With r2SCAN, we obtain for CsNa2P11 (R32) an E_form of -0.34 eV per atom.

With r2SCAN, we obtain for GeNb2O6 (Cc) an E_form of -2.54 eV per atom.

With MS2, we obtain for the hydrogen interstitial (H_i) in MgZr2TiN4 (R-3m) (remark: in a cell of 24 atoms) a binding energy Eb of one inserted H atom of -1.06 eV and a partial atomic volume of a single added H atom of 2.6 Å³.

Calculations on potassium hexafluoroarsenate(V) (R-3m) with r2SCAN yield a magnetic moment per atom of 0.00 μB per atom.

Calculations on TiSn2O6 (P4_2/mnm) with an optimally tuned hybrid with spin-orbit coupling yield a theoretical band-gap energy of 4.01 eV.

With r²SCAN+rVV10, we obtain for Tl2Pb2Te3 (R-3m) a magnetic moment per atom of 0.00 μB per atom.

With r2SCAN, we obtain for Li2MgGa4Te8 (P1) a density of 4.73 g/cc, a formation energy ΔEcp relative to the most competing phases of 5 meV atom⁻¹ and a cohesive energy Ec of 2.96 eV per atom.

With r2SCAN, we obtain for Zr4NbC5 (I4/mmm) an E_form of -0.93 eV per atom.

Calculations on Na2LiTlP2O7 (C2221) with r²SCAN+rVV10 yield a cell volume per atom of 12.9 Å^3/atom.

With r2SCAN, we obtain for a (10-11) slab of Tl7Pb15Bi5O (R3m) (remark: on the O side of (10−11), with the saddle 0.10 eV below the gas) a dissociative adsorption barrier of gas-phase H2O (r2SCAN) of 0.00 eV.

With r2SCAN, we obtain for TiTaNbMo2Tc2 (Cmmm) a cell volume per atom of 15.8 Å^3/atom.

With r2SCAN, we obtain for Ta12Nb3Hg3N7 (P-31m) a density of 14.53 g/cc, a formation energy ΔEcp relative to the most competing phases of 102 meV atom⁻¹, a cohesive energy Ec of 6.76 eV per atom and a total DOS at the Fermi energy of 0.31 per eV per atom.